| crystal | system | method | remark | work of adhesion between the lower Rh and the upper TiSi2 [J/m2] |
|---|---|---|---|---|
| fcc Rh(111) / Ti-terminated C49 TiSi2(010) junction | from bottom to top, interface supercell of 12:6 surface cells, strain no more than 1.8%, close-packed rows 14° off those of the crystal before | r²SCAN | this method missed its lab check; an idealized interface | 4.20 |